Simulation summary

According to WC, PbTaSi₂C₂Ge₂ in P2, No. 3 (remark: doubtful: it includes the strain energy of another functional's geometry) has a ΔE_mix vs. Cmm2 PbSi₃C₂Ge₂ and Cmm2 PbTa₃C₂Ge₂ of 28.50 meV per atom.